Simulation summary

We ran r2SCAN on Co2Pt2IrAl (space group P4mm, No. 99) (using the Co2Pt2NiAl cell parameters) and found that its mean nearest-neighbor separation is 2.524 angstrom and its avg. NN distance at the Ir site (12 neighbors) is 2.669 angstrom.
When CoRh2Ni (space group I-4m2, No. 119) (using the CoRh2Pt cell parameters) is calculated with r2SCAN, the mean nearest-neighbor separation is 2.676 angstrom and the avg. NN distance at the Ni site (12 neighbors) is 2.678 angstrom.
We ran r2SCAN on Ta5Pt (space group C2/m, No. 12) ((100)-plane biaxial strain: +1.5%, cell clamped out of plane) and found that its mean nearest-neighbor separation is 2.849 angstrom, its shortest bond length from Ta to its first coordination sphere is 2.845 angstrom and its distance from tantalum to the furthest atom in its first coordination sphere is 3.423 angstrom.
We ran PBEsol on TiZr2MoN4 (space group P3m1) (on the lattice of TiNb2MoN4) and found that its mean nearest-neighbor separation is 2.159 angstrom and its avg. NN distance at the Zr site (6 neighbors) is 2.232 angstrom.
We ran PBEsol on AuInTe4 (space group C2/m) (+3% biaxial strain in the (001) plane, other dimensions held) and found that its mean nearest-neighbor separation is 2.809 angstrom, its shortest bond length from In to its first coordination sphere is 2.959 angstrom and its distance from indium to the furthest atom in its first coordination sphere is 2.999 angstrom.
We ran r2SCAN on cadmium tin phosphide (space group I-42d, No. 122) (using the ZnSnP2 cell parameters) and found that its mean nearest-neighbor separation is 2.441 angstrom and its avg. NN distance at the Cd site (4 neighbors) is 2.461 angstrom.
When indium monotelluride-II (+4.5% shear deformation between [001] and [110]) is calculated with r2SCAN, the mean nearest-neighbor separation is 3.115 angstrom, the shortest bond length from Te to its first coordination sphere is 3.115 angstrom and the distance from tellurium to the furthest atom in its first coordination sphere is 3.115 angstrom.
We ran HSE06 on Cu2CdGeS2Se2 (space group Fmm2, No. 42) ((001)-plane biaxial strain: -3.6%, cell clamped out of plane) and found that its mean nearest-neighbor separation is 2.293 angstrom, its shortest bond length from S to its first coordination sphere is 2.225 angstrom and its distance from sulfur to the furthest atom in its first coordination sphere is 2.499 angstrom.
We ran HSE06 on Cs2GeP2 (space group Ibam) (-3.6% biaxial strain in the (100) plane, other dimensions held) and found that its mean nearest-neighbor separation is 2.783 angstrom, its shortest bond length from Ge to its first coordination sphere is 2.336 angstrom and its distance from germanium to the furthest atom in its first coordination sphere is 2.336 angstrom.
When Li4NiZn3 (space group P4/mmm, No. 123) (using the Mg4NiZn3 cell parameters) is calculated with r2SCAN, the mean nearest-neighbor separation is 2.716 angstrom and the avg. NN distance at the Li site (14 neighbors) is 2.962 angstrom.
When CdZn3Se4 (space group P-4m2) (+1.5% biaxial strain in the (110) plane, other dimensions held) is calculated with HSE06, the mean nearest-neighbor separation is 2.522 angstrom, the shortest bond length from Se to its first coordination sphere is 2.501 angstrom and the distance from selenium to the furthest atom in its first coordination sphere is 2.660 angstrom.
When TiS (space group Pnma) (on the lattice of TiSe) is calculated with r2SCAN, the mean nearest-neighbor separation is 2.462 angstrom and the avg. NN distance at the S site (6 neighbors) is 2.628 angstrom.